Within HSE06 ΔSCF on r²SCAN geometries, an oxygen divacancy (V(O)–V(O)) in monoclinic ZrO2 (P21/c) (charge 0, on the O site with 4 Zr at 2.15 to 2.27 Å, atom: O with 4 Zr at 2.13 to 2.34 Å, 2.5 Å from the defect) (remark: such values missed their lab check) is found to have a core-level O 1s binding-energy shift (relative to the same site in the perfect crystal) of 0.05 eV and a core-level O 1s binding-energy shift (relative to the mean over O's sites in the perfect crystal) of 0.30 eV.
CH2N(ads) → HCN(ads) + H(ads) on Si-terminated TaSi2(10-12) was studied in rev-vdW-DF2 (remark: this method missed its lab check; the surface itself rearranges), where its activation barrier from the adsorbed reactant equals 1.49 eV.
H2S* on bixbyite In2O3(111) fluorinated with 3.4 bridging F per nm² (coverage 0.56 per nm², reacted: split into SH (on In) and H (on O), 1 S-H bond opened) was studied in ωB97M-V//r²SCAN+rVV10 (remark: not checked against measurements; other products may be lower), where its reactive adsorption energy from the gas (negative if exothermic) equals -1.07 eV.
Within DFT-PBEsol, the band of the bend of OH bonded to Hf and Si (one mode per cell) at the reacting site before the step O-HfCl3* + NH3 → O-HfCl2(NH2)* + HCl (earlier: HfCl4 binds at O-H and loses Cl as HCl) on (101) surface of α-cristobalite SiO2 with 4.9 Q³ silanols/nm² (cell area 1.6 nm²) (remark: such values missed their lab check in r2SCAN+rVV10) is found to have a harmonic wavenumber of 1142 cm-1.